Calculated properties

At the PET-OMAD-S (machine-learned potential) level, InBAs2 (R3m) shows a ΔE_f of 0.25 eV/atom.